Calculated properties

Formula & Space group & Case & Method & Result \\
\hline
Ba4AuZn & P4/mmm & 197Au Mössbauer spectroscopy & r2SCAN+rVV10 & quadrupole splitting ΔEQ of Au 0.26 mm/s; Au-site Vzz 2.41 ×10²¹ V/m²; ηQ(Au) 0.00 \\
BaMg2Ir2 & I4/mmm & 193Ir Mössbauer spectrum & r2SCAN & quadrupole splitting ΔEQ of Ir 1.27 mm/s; Ir-site Vzz 8.21 ×10²¹ V/m²; ηQ(Ir) 0.00 \\
V2AuN & R-3m & 197Au Mössbauer spectroscopy & r2SCAN & quadrupole splitting ΔEQ of Au -1.92 mm/s; Au-site Vzz -18.1 ×10²¹ V/m²; ηQ(Au) 0.00 \\
Ir2AuSi4 & R-3m & 197Au Mössbauer spectrum & r2SCAN & quadrupole splitting ΔEQ of Au -3.38 mm/s; Au-site Vzz -31.9 ×10²¹ V/m²; ηQ(Au) 0.00 \\
Sr2CuIrO6 & I4/m & 193Ir Mössbauer spectrum & r2SCAN & quadrupole splitting ΔEQ of Ir -1.09 mm/s; Ir-site Vzz -7.04 ×10²¹ V/m²; ηQ(Ir) 0.12 \\
SrMg2Au2Zn2 & R-3m & 197Au Mössbauer spectroscopy & r2SCAN & quadrupole splitting ΔEQ of Au 2.54 mm/s; Au-site Vzz 24.0 ×10²¹ V/m²; ηQ(Au) 0.00 \\
Ca2IrCdN & P4/mmm & 193Ir Mössbauer spectroscopy & r2SCAN & quadrupole splitting ΔEQ of Ir -6.30 mm/s; Ir-site Vzz -40.9 ×10²¹ V/m²; ηQ(Ir) 0.00 \\
Ti8Ir2Ga & C2/m & 193Ir Mössbauer spectroscopy & r2SCAN & quadrupole splitting ΔEQ of Ir 0.70 mm/s; Ir-site Vzz 4.52 ×10²¹ V/m²; ηQ(Ir) 0.06 \\
Nb2IrPd & P4/mmm & 193Ir Mössbauer spectroscopy & r2SCAN & quadrupole splitting ΔEQ of Ir -0.71 mm/s; Ir-site Vzz -4.62 ×10²¹ V/m²; ηQ(Ir) 0.00 \\
Hf4AgAu & P4/mmm & 197Au Mössbauer spectroscopy & r2SCAN & quadrupole splitting ΔEQ of Au -2.41 mm/s; Au-site Vzz -22.7 ×10²¹ V/m²; ηQ(Au) 0.00 \\
Au(H5O2)(NO3)4·H2O & C2/c & 197Au Mössbauer spectroscopy & r2SCAN+rVV10 & quadrupole splitting ΔEQ of Au 0.25 mm/s; Au-site Vzz 2.11 ×10²¹ V/m²; ηQ(Au) 0.89 \\
Sr3Ir2Ge2 & Pbcm & 193Ir Mössbauer spectroscopy & r2SCAN & quadrupole splitting ΔEQ of Ir 5.40 mm/s; Ir-site Vzz 30.7 ×10²¹ V/m²; ηQ(Ir) 0.95 \\
Ca5Au2Bi & I4/mcm & 197Au Mössbauer spectroscopy & r2SCAN & quadrupole splitting ΔEQ of Au -1.10 mm/s; Au-site Vzz -10.4 ×10²¹ V/m²; ηQ(Au) 0.13 \\
V5Cr4Au & P4/mmm & 197Au Mössbauer spectrum & r2SCAN & quadrupole splitting ΔEQ of Au -1.54 mm/s; Au-site Vzz -14.5 ×10²¹ V/m²; ηQ(Au) 0.00 \\
Y3Ir2Si3 & Cmcm & 193Ir Mössbauer spectrum & r2SCAN & quadrupole splitting ΔEQ of Ir 2.33 mm/s; Ir-site Vzz 14.0 ×10²¹ V/m²; ηQ(Ir) 0.70 \\
AuIn3Sn2S8 & R3m & 197Au Mössbauer spectroscopy & r2SCAN & quadrupole splitting ΔEQ of Au -0.54 mm/s; Au-site Vzz -5.09 ×10²¹ V/m²; ηQ(Au) 0.00 \\